First-principles data

compound  space group  system  theory  remark  result
tetragonal chromium iron gallium nitride (Cr2FeGaN)  P4/mmm  -  PBEsol  -  density of states within about 0.4 eV of the Fermi energy 0.930 states/eV per atom; spin polarization P close to the Fermi level -8.78 %; maximum spin magnetic moment on a single atom 1.202 μ_B
tetragonal ordered CdS0.5Se0.5(110)  I-42d  film 8.4 angstroms in thickness  r2SCAN+D4  -  calculated direct band gap 1.942 eV
tetragonal iron cobalt palladium arsenide (FeCoPd2As2)  P-4m2  -  MACE-MPA-0 (machine-learned potential)  -  bulk modulus 169 GPa
C15 TaV2  Fd-3m  Pb substituting for vanadium (Pb_V), substitution level 1/16  HSEsol  -  density of states within about 0.4 eV of the Fermi energy 0.508 states/eV per atom
trigonal ZrP2O6F2  P-3m1  two-dimensional crystal, 1-layer-thick film  HSE06+D3  -  cleaving energy 0.20 J m-2
rhombohedral hafnium titanium tin sulfide (HfTiSnS6)  R3  -  rVV10  -  formation energy -1.15 eV/atom
InGa2BAs4  Cm  -  PBEsol  -  bulk modulus 74 GPa
trigonal Ti3TaNb2Ru6 intermetallic  P-3m1  neutral Ru vacancy (V_Ru) (next to 4 Nb and 4 Ti), 36-atom supercell, referenced to the pure elements  optB86b-vdW  doubtful: it includes the strain energy of another functional's geometry  E_form 1.28 eV